Task: estimate the r2SCAN+rVV10 with HSE06 band edges result for a tetragonal Ni3P(110)/cubic FeSi(110) Schottky contact (remark: this method failed a lab check: a barrier's change between two metals on one substrate).
Answer: electron barrier 0.794 eV and hole barrier 0.662 eV

Q: What does r2SCAN+rVV10 with HSE06 band edges give for a face-centered cubic Pt(100)/tetragonal LaCuOSe(102) Schottky contact (remark: this method failed a lab check: a barrier's change between two metals on one substrate)?
A: The electron barrier is 1.92 eV and the hole barrier is 0.700 eV.

Task: estimate the r2SCAN+rVV10 with HSE06 band edges result for a monoclinic Ni5Ge3(100)/cubic Mg2Ge(110) Schottky contact (remark: this method failed a lab check: a barrier's change between two metals on one substrate).
Answer: electron barrier 0.168 eV and hole barrier 0.253 eV

Task: estimate the r2SCAN+rVV10 with HSE06 band edges result for Fm-3m Al(111) on P2/c InTaO4(110) (remark: this method failed a lab check: a barrier's change between two metals on one substrate).
Answer: electron barrier 0.745 eV and hole barrier 4.61 eV

Q: What does r2SCAN+rVV10 with HSE06 band edges give for a face-centered cubic Pd(110)/cubic SrTiO3(110) Schottky contact, lattice match 2 (remark: this method failed a lab check: a barrier's change between two metals on one substrate)?
A: The electron barrier is 0.695 eV and the hole barrier is 2.64 eV.

Task: estimate the r2SCAN+rVV10 with HSE06 band edges result for In(101)/PbWO4(001).
Answer: electron barrier 0.914 eV

Q: What does r2SCAN+rVV10 with HSE06 band edges give for monolayer WS2 on Al(111) (remark: this method failed a lab check: a barrier's change between two contacts, against spectra)?
A: The electron barrier is 0.527 eV and the hole barrier is 1.54 eV.

Task: estimate the r2SCAN+rVV10 with HSE06 band edges result for Im-3m V(100) on Cm AlGa3N4(010) [wurtzite (11-20)] (remark: this method failed a lab check: a barrier's change between two metals on one substrate).
Answer: electron barrier 1.12 eV and hole barrier 2.62 eV

Task: estimate the r2SCAN+rVV10 with HSE06 band edges result for a hexagonal PtSn(10-10)/cubic ZrOS(110) Schottky contact (remark: this method failed a lab check: a barrier's change between two metals on one substrate).
Answer: electron barrier 0.894 eV and hole barrier 2.59 eV

Q: What does r2SCAN+rVV10 with HSE06 band edges give for a cubic ScPt3(100)/rhombohedral RbDyS2(10-11) Schottky contact (remark: this method failed a lab check: a barrier's change between two metals on one substrate; 4f levels left out)?
A: The electron barrier is 1.17 eV and the hole barrier is 1.97 eV.

Q: What does r2SCAN+rVV10 with HSE06 band edges give for a hexagonal PtSn(10-11)/cubic GaSb(100) Schottky contact (remark: this method failed a lab check: a barrier's change between two metals on one substrate)?
A: The electron barrier is 0.341 eV and the hole barrier is 0.273 eV.

Task: estimate the r2SCAN+rVV10 with HSE06 band edges result for a hexagonal Zr(10-10)/trigonal BaMg2As2(10-11) Schottky contact, lattice match 3 (remark: this method failed a lab check: a barrier's change between two metals on one substrate).
Answer: electron barrier 0.133 eV and hole barrier 1.44 eV

Task: estimate the r2SCAN+rVV10 with HSE06 band edges result for a hexagonal NbSe2(0001)/columbite-type CaNb2O6(100) Schottky contact (remark: this method failed a lab check: a barrier's change between two metals on one substrate).
Answer: electron barrier 4.47 eV and hole barrier 0.817 eV

Task: estimate the r2SCAN+rVV10 with HSE06 band edges result for a body-centered cubic K(110)/cubic Cs2GeF6(110) Schottky contact (remark: this method failed a lab check: a barrier's change between two metals on one substrate).
Answer: electron barrier 0.260 eV and hole barrier 8.53 eV

Task: estimate the r2SCAN+rVV10 with HSE06 band edges result for P63/mmc C(0001) on Fm-3m SrCl2(111) (remark: this method failed a lab check: a barrier's change between two metals on one substrate).
Answer: electron barrier 2.95 eV and hole barrier 3.70 eV

Task: estimate the r2SCAN+rVV10 with HSE06 band edges result for a cubic ScSe(100)/cubic ZnGa2O4(100) Schottky contact (remark: this method failed a lab check: a barrier's change between two metals on one substrate).
Answer: electron barrier 0.0405 eV and hole barrier 4.38 eV

Task: estimate the r2SCAN+rVV10 with HSE06 band edges result for a cubic CoSi2(111)/tetragonal Li2CN2(101) Schottky contact (remark: this method failed a lab check: a barrier's change between two metals on one substrate).
Answer: electron barrier 2.61 eV and hole barrier 2.31 eV

Q: What does r2SCAN+rVV10 with HSE06 band edges give for an anti-ThCr2Si2-type La2BiO2(101)/rhombohedral RbLaO2(10-14) Schottky contact, lattice match 2 (remark: this method failed a lab check: a barrier's change between two metals on one substrate)?
A: The electron barrier is 1.77 eV and the hole barrier is 2.98 eV.

Task: estimate the r2SCAN+rVV10 with HSE06 band edges result for a hexagonal MoP(10-10)/orthorhombic CaSc2O4(001) Schottky contact (remark: this method failed a lab check: a barrier's change between two metals on one substrate).
Answer: electron barrier 1.74 eV and hole barrier 3.45 eV

Task: estimate the r2SCAN+rVV10 with HSE06 band edges result for Pt3Sn(111)/polar orthorhombic hafnia-type ZrO2(210).
Answer: electron barrier 2.64 eV

Task: estimate the r2SCAN+rVV10 with HSE06 band edges result for a body-centered cubic W(110)/tetragonal La2Pd2O5(100) Schottky contact (remark: this method failed a lab check: a barrier's change between two metals on one substrate).
Answer: electron barrier 0.629 eV and hole barrier 2.23 eV

Q: What does r2SCAN+rVV10 with HSE06 band edges give for a 3C-Ag(111)/monoclinic Lu2WO6(100) Schottky contact (remark: this method failed a lab check: a barrier's change between two metals on one substrate)?
A: The electron barrier is 1.00 eV and the hole barrier is 3.74 eV.

Task: estimate the r2SCAN+rVV10 with HSE06 band edges result for a tetragonal Nb5Se4(110)/SiO2(001) [I-42d] Schottky contact (remark: this method failed a lab check: a barrier's change between two metals on one substrate).
Answer: electron barrier 2.48 eV and hole barrier 5.34 eV

Q: What does r2SCAN+rVV10 with HSE06 band edges give for Mo(110)/single-layer MoSSe (S side down) (remark: this method failed a lab check: a barrier's change between two contacts, against spectra)?
A: The electron barrier is 0.667 eV and the hole barrier is 1.28 eV.